At the PBEsol + Kubo-Greenwood level, randomly distributed substitutional Hf on Sc sites in Al3Sc (scandium trialuminide) in Pm-3m (mean over directions with stationary atoms, defect-to-lattice-site ratio 12.0:100, or 48% of the scandium positions) (remark: the extrapolation to zero broadening is over 20% unsure) shows a ρ_res of 8.4 μΩ-cm and a ratio of residual resistivity ρ0 to defect content of 0.70 μΩ cm per % of sites.

At the PBEsol + Kubo-Greenwood level, Ru24Ta36N40 with an amorphous structure (quenched from the liquid, stationary atoms) (remark: the same calculation in r2SCAN missed its lab check on glasses; the true value may be far higher, owing to localization; not fully relaxed; a learned potential made the glass) shows an electrical resistivity in the T → 0 limit of 332 μΩ-cm.

According to PBEsol + Kubo-Greenwood, randomly distributed substitutional Re on Cu sites in CuAl2 (copper dialuminide) in I4/mcm (mean over directions with stationary atoms, defect-to-lattice-site ratio 11.9:100, or 36% of the copper positions) (remark: not fully relaxed) has a ρ_res of 100 μΩ-cm and a ratio of residual resistivity ρ0 to defect content of 8.4 μΩ cm per % of sites.

At the LDA + Kubo-Greenwood on PBEsol geometries level, randomly distributed substitutional Cu on Ti sites in TiN (titanium(III) nitride) in Fm-3m (mean over directions with stationary atoms, defect-to-lattice-site ratio 2.9:100, or 6% of the titanium positions) shows a ρ_res of 22.7 μΩ-cm and a ratio of residual resistivity ρ0 to defect content of 7.9 μΩ cm per % of sites.